1. Ca3MgO4 [Cmmm], Al on Mg's site: the study of a defect in HSE06 (with r2SCAN's lattice and size correction) donor ionisation energy EC − ED calculated with HSE06 0.42 eV, defect acceptor ionization energy EA − EV calculated with HSE06 5.22 eV, deepest defect level from the nearest band edge (HSE06) 0.42 eV
2. Ba5Sb2O2 [Ima2]: r2SCAN meta-GGA mass per unit volume 5.04 g/cc, E_compound − E_competing phases 27 meV atom⁻¹, E_coh per atom 4.31 eV per atom
3. Ga₂Ta₃N [P4₁32], (2 2 1) face: r2SCAN meta-GGA specific surface energy 1.97 J/m2
4. Sn₃CuCa [Cmmm]: r2SCAN+rVV10 mean atomic volume 24.6 Å³ per atom
5. Zn₁₆HgMg₇S₂₄ [Pm]: r2SCANh mean atomic volume 20.7 Å³ per atom
6. NbTi₂C [C2/m], (1 1 -2) face: r2SCAN meta-GGA specific surface energy 1.95 J/m2
7. IrW₁₅C₁₆ [Fmm2]: r2SCAN meta-GGA bulk modulus B 402 GPa
8. VTi₄Ge₃ [I4/mcm], (1 1 0) face: r2SCAN meta-GGA specific surface energy 2.05 J/m2
9. trirutile Al₂TeO₆: HSE06 hybrid DFT E_form -2.22 eV per atom
10. CsCl-type LaCd [Pm-3m], (321) surface: r2SCAN meta-GGA work function Φ 3.02 eV
11. Ca2Pd12Ge7 [P-6]: r2SCAN meta-GGA calculated Eg 0.00 eV
12. TlBe₂Hf₂ [P4/mbm]: r2SCAN meta-GGA calculated Eg 0.00 eV
13. FeSi-type OsSi [P213]: r2SCAN+rVV10 E_form -0.38 eV per atom; vs measured: formation enthalpy -65.2 kJ/mol (298 K)
14. V₂TaC [Cm]: r2SCAN meta-GGA largest atomic magnetic moment 0.89 Bohr magnetons, spontaneous magnetization 0.00 T, absolute value of the spin polarization at EF 0.00 %, ferromagnetic stabilization energy relative to the lowest competing magnetic order -5 meV per magnetic atom
15. TaTiN [Cmmm], (2 0 1) face: r2SCAN meta-GGA work function Φ 4.22 eV
16. Y2Si3O3N4 [P21]: r2SCAN meta-GGA calculated direct band gap 4.25 eV